Simulation summary

Nb2Ti3C5 (space group C2/m) | SevenNet-l3i5 (machine-learned potential) | isotropic shear modulus μ (Hill approximation) 174.3 GPa | modulus of elasticity (Hill average) 430.4 GPa | Poisson's ratio from the Hill-averaged bulk and shear moduli 0.234 | polycrystalline P-wave velocity 9.133 km/s | transverse acoustic velocity v_T in polycrystalline form 5.378 km/s | Debye temperature from elastic constants 804.5 K